Task: estimate the r2SCAN on r2SCAN+rVV10 geometries result for a Zn atom (bonded to 3 Pt of the surface) of the adsorbed product of the step ZnEt* → Zn* + Et* (earlier: ZnEt2 dissociates at its bond to Et) on Pt(111) (clean surface) (surface coverage 0.94 nm⁻²) (remark: the program warned about the relaxation's electronic state; the product may have lower forms).
Answer: Bader charge on Zn in the ground state 0.52 e, atoms-in-molecules (AIM) charge on Zn with the core vacancy present and its charge counted 0.69 e and number of electrons gained by the adsorbate on core-hole formation from Bader analysis, which overestimates the charge transfer 0.82

Q: What does r2SCAN give for a Ti_Ga-Zn_Ga pair in beta-Ga2O3 (charge 0, on the Ga site with 6 O at 1.94 to 2.07 Å, atom: Zn with 6 O at 1.98 to 2.26 Å, part of the defect)?
A: The ground-state Bader charge of Zn is 1.39 e.

Task: estimate the r2SCAN result for Zn migration by the vacancy mechanism in ZrC in Fm-3m (on Zr's site, paired with a vacancy of Zr).
Answer: q_Bader(Zn) at the transition state 0.61 e, local magnetic moment on Zn in the transition state 0 Bohr magnetons, relaxation volume at the saddle point 5.5 Å3 and minimum Zn-C distance at the transition state 2.17 Å

Task: estimate the r2SCAN result for migration of the zinc interstitial in cubic NiSi2 in No. 225.
Answer: Bader charge of Zn in the lowest-energy configuration 0.24 e, magnetic moment of the zinc atom in the minimum-energy configuration 0 Bohr magnetons, defect relaxation volume in the ground state 16.2 Å3, d_min(Zn-Ni) in the lowest-energy configuration 2.25 Å and d_min(Zn-Si) in the lowest-energy configuration 2.28 Å